| formula | symmetry | case | theory | remark | result |
|---|---|---|---|---|---|
| C4H9NO4Se | Pc | +1.6% isotropic strain within the (001) plane | r2SCAN+D4+SOC | - | calculated E_g 4.14 eV |
| C12H12N2Te2 | P-1 | - | r2SCAN+D3(BJ) | - | calculated E_g 1.57 eV |
| Ti4RuPd | P4/mmm | - | DFT (PBEsol) | - | atomic volume 15.1 Å3/atom |
| MgHgMn2Te4 | R3m | - | DFT (PBEsol) | not the ground state | net spin moment 1.25 μB per atom |
| CrNi2Al3 | P4/mmm | +2% biaxial strain in the (001) plane, other dimensions held | DFT (r2SCAN) | not the ground state | net spin moment 0.00 μB per atom |
| MgCaSTe | Amm2 | - | MS-B86bl | - | average electron effective mass 0.25 m0 |
| Sc3Pd2Hg | P4/mmm | - | DFT (PBEsol) | - | atomic volume 18.6 Å3/atom |
| In2Ga2P3As | Pm | -0.75% isotropic strain within the (001) plane | DFT (LDA) | - | calculated E_g 0.15 eV |
| MgSnO2 | I4mm | - | r2SCAN+D3(BJ) | - | K_0 75 GPa |
| AgAu4PdSn2 | Pmm2 | - | DFT (r2SCAN) | - | mean density of states in a window of roughly ±0.2 eV centred on E_F 0.303 states/eV per atom |
| CrV2MoN4 | P3m1 | P3m1 configuration, 9% heteroatomic pairs | DFT (r2SCAN) | - | atomic volume 8.8 Å3/atom |
| Ca2OsBiO6 | R-3 | - | DFT (r2SCAN) | - | E_form -2.04 eV/atom |
| Sc2FeCo3 | R-3m | +1.6% isotropic strain within the (0001) plane | DFT (LDA) | - | mean density of states in a window of roughly ±0.2 eV centred on E_F 0.988 states/eV per atom; spin polarization around the Fermi energy -10.67 %; max. atomic spin moment m_s 1.594 μB |
| CrMn2Pt | Fm-3m | - | PET-OMat-S (machine-learned potential) | - | E_form -0.14 eV/atom |
| Fe2Pt3Pd7 | C2/m | - | DFT (PBEsol) | - | E_form -0.10 eV/atom |
| FeAg8 | I4/mmm | - | PBEsol+DMFT | - | largest paramagnetic-state d-shell local moment at long times 2.818 μB; largest instantaneous d-shell moment m_inst 2.878 μB |